{"compound": "KMgRbSe4Zn2", "space_group": "Cm", "method": "r2SCAN+D4", "conduction-band effective mass [m_e]": 0.23}
{"compound": "Ca2O3V", "space_group": "C2/m", "method": "DFT-r2SCAN", "conduction-band effective mass [m_e]": 1.06}
{"compound": "CaO5TeZn", "space_group": "C2/c", "method": "EV93", "conduction-band effective mass [m_e]": 0.39}
{"compound": "AgKO4Zn3", "space_group": "Cm", "method": "DFT-PBEsol", "conduction-band effective mass [m_e]": 0.20}
{"compound": "K2GeSnBi2", "space_group": "P3m1", "method": "TASK", "conduction-band effective mass [m_e]": 0.11}
{"compound": "GeRb2SeTe", "space_group": "P21/m", "method": "DFT-PBEsol", "conduction-band effective mass [m_e]": 0.31}
{"compound": "B2BiFeO6", "space_group": "R-3", "method": "DFT-r2SCAN", "remark": "not the ground state; doubtful: two programs disagree under PBEsol", "conduction-band effective mass [m_e]": 2.21}
{"compound": "Mg2Se2Te3Zn3", "space_group": "R3m", "method": "DFT-HSE06", "conduction-band effective mass [m_e]": 0.19}